DFT results

Crystal & Symmetry & Method & net spin moment [μB per atom] \\
\hline
NaBa$_4$B$_3$N$_6$ & Im$\bar{3}$m & r2SCAN meta-GGA & 0.00 \\
Bi4Ge2Te5 & R-3m & r2SCAN+D4 & 0.00 \\